When Si-N bond breaking by acid hydrolysis (H3O⁺ in water, Si3N4 cluster model Si(NH2)F2-NHSiH3) (1 M etchant, 3 more waters treated explicitly, associative channel, distinct from the lowest-lying path found) is calculated with LC-ωPBE-D3(BJ)/SMD//B3LYP-D4 (remark: this method missed its lab check; ωB97M-V's Si-N barriers are far below those from measured etch rates), the free energy of activation ΔG_act (25 °C, max. rise from reactants or any prior minimum) is 47.4 kJ mol⁻¹.

We ran RPBE ΔSCF on r2SCAN+rVV10 geometries on a Si atom (in C9H24NO3Si, which has no bond to the surface; bonded to 3 O and C) of reacted (3-aminopropyl)triethoxysilane (turned into C9H24NO3Si (with H from the slab, with no bond to the surface)) on H/Ru(0001) (1 ML, fcc hollow) (coverage 0.63 × 10¹⁴ cm⁻²) (remark: not checked against measurements; other products may be lower; the hole is probably overscreened in this small cell) and found that its core-level Si 2p3/2 binding-energy shift (relative to Si bonded to 3 O and C in gaseous APTES, after adding the adsorbate-free surface's work function) is 0.78 eV.

We ran HSE06 (partly with r2SCAN force constants) + T-matrix and Boltzmann transport on the point defect F_{N} in c-boron nitride (charge state +1, 1 unpaired electron, free-carrier scattering neglected, defect concentration 1 × 10²⁰ cm⁻³) (remark: the same calculation in r2SCAN missed its lab check on dopants that give free carriers; the defect's scattering is probably a little low; leaves out scattering by the defect's spin or reorientation; from a small supercell, whose images affect the defect strongly; rough, as an atom is too loosely held to be harmonic; rough, as its distortion may be an artifact of one k-point) and found that its ⟨τ_ph-def⁻¹⟩ at 3 THz (IFC perturbation only) is 29 ns⁻¹, its ⟨τ_ph-def⁻¹⟩ at 4 THz (IFC perturbation only) is 550 ns⁻¹, its ⟨τ_ph-def⁻¹⟩ at 6 THz (IFC perturbation only) is 18 ns⁻¹, its ⟨τ_ph-def⁻¹⟩ at 8 THz (IFC perturbation only) is 99 ns⁻¹, its ⟨τ_ph-def⁻¹⟩ at 12 THz (IFC perturbation only) is 73 ns⁻¹ and its ⟨τ_ph-def⁻¹⟩ at 16 THz (IFC perturbation only) is 120 ns⁻¹.

When the aqueous cleavage of the Si-As bond of Si(OH)3-AsH2 (a cluster model of arsenic-doped silicon) by HF (3 additional explicit water molecules, 1 M etchant, associative mechanism) is calculated with r2SCAN-D4/SMD//B3LYP-D4 (remark: this method missed its lab check), the Gibbs free energy of the reactant complex relative to the separated reactants at 25 °C is 14.8 kJ mol⁻¹, the activation free energy from the separated reactants to the first transition state (Si–F bond formation) at 25 °C is 53.9 kJ mol⁻¹, the ΔG(INT1, adduct) at 25 °C relative to separated reactants is 31.4 kJ mol⁻¹, the Gibbs free energy of TS2 (Si–As bond cleavage) relative to the separated reactants at 25 °C is 49.7 kJ mol⁻¹, the G_rel of intermediate 2 after bond scission and attachment of a new group to the center (25 °C, reference: separated reactants) is 26.5 kJ mol⁻¹ and the free energy of the product complex with respect to the isolated reactants at 25 °C is -85.5 kJ mol⁻¹.

We ran r2SCAN on 4H-SiC (P63mc) with Sn on 2.78% of the C sites (1.3×10²¹ cm⁻³) (periodic array of neutral dopants, site beside 4 Si (hexagonal), at the undoped r2SCAN lattice, site symmetry 3m, no spin-orbit coupling) (remark: not checked against measurements; another form is close in energy, and other methods may prefer it) and found that its electron–dopant coupling strength (RMS matrix element × cell volume, Δk = 0.79 Å⁻¹, 0.40 eV from the CB edge) is 68 eV Å³.

We ran DD-r2SCAN on the Va_{Ga}–B_{Ga} center in alpha-gallium mononitride (total magnetic moment 2 μB for q = -1 and 1 μB for q = -2) (remark: such values missed their lab check) and found that its relaxation energy in charge state -1, from the equilibrium geometry of charge state -2 is 0.59 eV, its mean number of phonons emitted (Huang–Rhys factor) on relaxing in charge state -1 from the charge -2 geometry is 14, its energy of the effective phonon mode at charge -1, 1D configuration coordinate for the -1/-2 transition is 37 meV, its relaxation energy in charge state -2, from the equilibrium geometry of charge state -1 is 0.66 eV, its mean number of phonons emitted (Huang–Rhys factor) on relaxing in charge state -2 from the charge -1 geometry is 14 and its energy of the effective phonon mode at charge -2, 1D configuration coordinate for the -1/-2 transition is 40 meV.

When LiMg2Ga in Fm-3m is calculated with RPBE + Boltzmann transport with electron-phonon scattering (remark: the same calculation in r2SCAN missed its lab check), the resistivity due to electron-phonon scattering at 295 K is 24.6 uOhm cm and the λ_mfp at 295 K, from ρλ/ρ_e-ph is 7.38 nm.

When YIr4B4 in P42/n is calculated with r2SCAN, the unit-cell edge length a is 7.605 Å and the unit-cell edge length c is 3.960 Å. Measurements on YIr4B4 (P42/n) find a = 7.547, c = 3.98 Å (NdCo4B4 type, X-ray diffraction).

We ran LAK on r2SCAN geometries on an O atom (bonded to 2 Ga and 2 Zn; 3.47 Å from the defect) at an O vacancy holding one H (charge +1; as H on metal; the missing O was bonded to 2 Ga and 2 Zn; nearest metals Zn at 1.6 Å, Zn at 1.9 Å, Ga at 3.1 Å, Zn at 3.1 Å and Ga at 3.2 Å) in amorphous oxide of Ga and Zn in the atomic ratio 1:1 (remark: such values missed their lab check; a learned potential made the glass; includes a lasting rearrangement of the glass) and found that its ¹⁷O QCC (C_Q) is -3.20 MHz.

We ran DLPNO-CCSD(T)/CBS//B3LYP-D4 plus ωB97M-V/SMD solvation with no outer waters on the binding of the C2H3O2⁻ anion to [Al(C2H3O2)(H2O)5]²⁺ yielding [Al(C2H3O2)2(H2O)4]⁺ + H2O in water (ligand, in any protonation state: acetate) (remark: the same calculation in ωB97M-V/SMD missed its lab check; the method's mean absolute error on like measurements is 9.5 log units) and found that its log10 of the complex formation constant at 25 °C is 11.0.

When initially bare MgO(100), after replacing 11.4 O per nm² by 2 F each (1.41 nm² cell) is calculated with rev-vdW-DF2//r2SCAN+rVV10 (remark: a rebuilt layer, which a real surface needn't reach; the slab may be too thin), the ΔV_vac relative to the unmodified surface, referenced to the bulk-like potential in the slab interior is 0.96 eV.

We ran LDA on m-HfO2 (space group P21/c) with substitutional La at 12.5% and Ge at 6.25% of cation sites plus charge-compensating vacancies at 3.12% of O sites (fully relaxed, single Hf26La4Ge2O62 SQS) and found that its ε_r^S (static, mean) is 19.1, its lowest principal static dielectric constant at constant strain is 16.0, its intermediate principal value of the clamped static dielectric tensor is 20.2 and its maximum principal value of the clamped static dielectric tensor (constant strain) is 21.2.

We ran HSE06-D3(BJ)//r2SCAN+rVV10 on the reaction Al* + F* + HCl(g) → AlCl* + HF(g) at a top Al atom (originally bonded to 3 N and 3 F) on AlN(0001), with three F for every four top Al atoms (simulation cell with a 1.33 nm² cross-section parallel to the surface) (remark: not checked against measurements; the polar slab has an unscreened field) and found that its ΔE_rxn for the ligand-uptake step is -0.22 eV.

We ran r2SCAN on Ce-alloyed polar Pca2₁ Hf0.5Zr0.5O2 with Ce on 6.25% of cation sites (mechanically free, single Hf15Zr15Ce2O64 SQS, monodomain, long axis as 1, polarization as 3, sign of P taken from the fluorite reference) (remark: not checked against measurements) and found that its stiffness tensor element c11 is 357 GPa, its stiffness tensor element c22 is 393 GPa, its stiffness tensor element c33 is 385 GPa, its stiffness tensor element c23 is 131 GPa, its stiffness tensor element c13 is 108 GPa and its stiffness tensor element c12 is 141 GPa.

We ran r2SCAN+rVV10 on the reaction O-H* + HfCl4 → O-HfCl3* + HCl (first ligand exchange) on hydroxylated monoclinic ZrO2(-111), with 4.5 bridging OH per nm² (1.33 nm² cell) and found that its d_Hf-O (new bond, final state) is 2.00 Å.

When CH3N(CH)CH2 adsorbed at the Ni-terminated (100) face of δ-Ni2Si, with axes b < a < c is calculated with rev-vdW-DF2 (remark: this method missed its lab check), the energy of formation from CH4(g), NH3(g) and H2(g) is 3.00 eV.